Ca6As2Cl3Br3 (space group Pmmm), -4.5% biaxial strain in the (001) plane; DFT-PBEsol; a 5.465 Å; b-axis length 5.574 Å; lattice parameter c 11.71 Å; density 3.429 g/cm³; mean NN distance 2.740 Å; shortest Br–X distance (X in the first shell) 2.733 Å
AlB5N5P (space group P3m1), at 6 GPa; PBE+D3(BJ); a 2.624 Å; lattice parameter c 17.12 Å; density 2.960 g/cm³; mean NN distance 1.605 Å; shortest B–X distance (X in the first shell) 1.515 Å; longest B–neighbour distance in the first coordination sphere 1.800 Å
Hf2Zr2C3N (space group R3m); DFT-PBEsol; a 3.265 Å; lattice parameter c 31.93 Å; density 9.960 g/cm³; mean NN distance 2.281 Å; shortest Zr–X distance (X in the first shell) 2.269 Å; longest Zr–neighbour distance in the first coordination sphere 2.348 Å
Fe3Ni3Si2 (space group Pmmm), +2% biaxial strain in the (100) plane; DFT-PBE; a 3.337 Å; b-axis length 3.712 Å; lattice parameter c 7.255 Å; density 7.385 g/cm³; mean NN distance 2.456 Å; shortest Fe–X distance (X in the first shell) 2.448 Å